compound & case & method & remark & result \\
\hline
a free-standing (112) film of 12 cation layers cut from tetragonal (P42/nmc) HfO2 & indexed on a 3.6 × 3.6 × 5.2 Å cell, bare, held to its symmetry & r²SCAN+rVV10 & the same calculation in HSE06 missed its lab check; keeps its phase only while its symmetry is held; the k-mesh can miss a band edge & ionization energy from the bulk VBM averaged over both surfaces 6.14 eV \\
freestanding (111)-oriented ZrO₂ thin film 5 cation layers thick, cut from the ferroelectric orthorhombic Pca2_1 phase & polar c axis, F⁻ adsorption on the positive face and F-for-O substitution on the negative face, 1 of each per 46 Å² surface cell & r²SCAN+rVV10 & not checked against measurements; the k-mesh can miss a band edge & ionization energy at the positive polar face 7.34 eV; ionization potential (IP) of the negative polar face 7.00 eV; electron affinity (positive polarization face) 3.08 eV; Eea (negatively polarised face) 2.73 eV; calculated energy band gap (counting any surface states) 4.26 eV \\
unsupported 5-cation-layer Hf₀.₅Zr₀.₅O₂ (001) slab cleaved from the tetragonal P42/nmc phase & Miller indices referred to a 3.6 × 3.6 × 5.2 Å cell, alternating Hf and Zr planes, clean surface & HSE06 on r²SCAN+rVV10 geometries & not checked against measurements; the k-mesh can miss a band edge & VBM depth below the mean vacuum level of the two faces 8.34 eV; χ (mean of both faces) 3.16 eV; calculated energy band gap (counting any surface states) 5.19 eV \\